- CoNi$_{2}$Cu$_{3}$Al$_{6}$ (Cmmm, No. 65): HSE06 (remark: doubtful) arithmetic mean of the Voigt and Reuss shear moduli 77.15 GPa, Young's modulus (Voigt–Reuss–Hill average) 196.1 GPa, isotropic Poisson ratio (VRH) 0.271
- Ga$_{2}$Al$_{2}$AsSb$_{3}$ (Pm, No. 6), Pb substituting for Ga (site 4 of 4), 1 out of 8: MACE-MPA-0+D3(BJ) (machine-learned potential) substitution energy 1.07 eV
- Ga$_{7}$P$_{2}$As$_{2}$Sb$_{3}$ (Cm, No. 8): r²SCAN lattice parameter a 7.120 Å, lattice constant b 4.105 Å, lattice parameter c 23.67 Å
- CsHgFCl$_{2}$ (P2$_{1}$/m, No. 11): PBEsol calculated max. energy gap near E$_{F}$ 2.526 eV, calculated HOMO-LUMO energy gap ΔE$_{HL}$ 2.526 eV
- MnFe$_{2}$Ni$_{3}$ (Amm2, No. 38), (110) face, 6.1-Å-thick slab: PET-OMat-S (machine-learned potential) γ$_{surf}$ 2.36 J/m^2
- La$_{6}$As$_{2}$P$_{3}$Se (P-1, No. 2), neutral As-on-P antisite (site 2 of 2), 36-atom simulation cell: HSE12 electronic DOS in a window of about ±0.4 eV centered on the Fermi energy 0.175 states/eV per atom
- Sc$_{4}$Ge$_{2}$O (I4/mmm, No. 139), (100) face, 6.2-Å-thick slab: HSE06 electronic DOS in a window of about ±0.2 eV centered on the Fermi energy 0.552 states/eV per atom
- In3AlN2P2 (P3m1), neutral Al-on-P antisite (next to 4 In), 32-atom cell: r²SCAN electronic DOS in a window of about ±0.4 eV centered on the Fermi energy 0.062 states/eV per atom
- CoAu2In2 (P3m1), Ga substituting for Au (11-fold site), 1 in 12: PBEsol substitution energy 0.23 eV
- HfSiC$_{2}$ (P3m1, No. 156), neutral vacant Hf site (site 2 of 4), 48-atom simulation cell: B3LYP calculated max. energy gap near E$_{F}$ 1.242 eV
- RuCo2CuAl4 (C2/m), Ni substituting for Co, 1 in 8: HSE06 substitution energy -0.47 eV
- Zr3SnN (Cmcm), (100) surface, 6.9 Å film: vdW-DF2 work function Φ 3.79 eV
- Y$_{3}$Ag$_{3}$Si$_{2}$Ge (P-62m, No. 189), (10-10) face, 6.0-Å-thick slab: vdW-DF electronic DOS in a window of about ±0.2 eV centered on the Fermi energy 0.334 states/eV per atom
- LaSb (P4/mmm, No. 123), (110) face, 11.7-Å-thick slab: r2SCAN+rVV10 (remark: doubtful: it includes the strain energy of another functional's geometry) γ$_{surf}$ 0.86 J/m^2
- Au$_{2}$Zn$_{3}$ (Fdd2, No. 43): SG4 electronic DOS in a window of about ±0.2 eV centered on the Fermi energy 0.254 states/eV per atom
- HfMoSb$_{4}$ (Cm, No. 8), neutral vacant Sb site (next to 1 Hf, 2 Mo and 3 Sb), relative to the pure elements, supercell of 48 atoms: HSE06 formation enthalpy 2.31 eV
- Sc$_{4}$Rh$_{7}$Ge$_{6}$ (Im-3m, No. 229), Bi substituting for Ge, x_Bi = 16.7%: r²SCAN lattice parameter a 8.229 Å, mean dopant-site bond length (CN = 5) 2.722 Å, relative change in volume per atom 3.994 %
- CoPt4Ni (P4/mmm), (110) surface, 3.8 Å film: HSE06 calculated energy band gap 0.00 eV
- CaTl$_{2}$Br$_{4}$ (C2/m, No. 12): SevenNet-0 (machine-learned potential) (remark: without LO-TO splitting) highest optical phonon frequency at Γ 174 1/cm
- Zr3Ti2NbN6 (P3m1): r²SCAN lattice parameter a 3.144 Å, lattice parameter c 15.39 Å
- AuSn$_{4}$Sb (C2/c, No. 15), (001) face, 8.8-Å-thick slab: PBEsol electronic DOS in a window of about ±0.2 eV centered on the Fermi energy 0.522 states/eV per atom
- Ta$_{2}$RuCoSi$_{2}$ (R-3m, No. 166), neutral interstitial Ru, relative to the pure elements, supercell of 24 atoms: r²SCAN formation enthalpy -2.13 eV
- KP (P212121): r²SCAN formation energy -0.56 eV per atom
- Pd$_{4}$Cu (I4/mmm, No. 139), (110) face, 5.8-Å-thick slab: PET-OMat-S (machine-learned potential) γ$_{surf}$ 1.52 J/m^2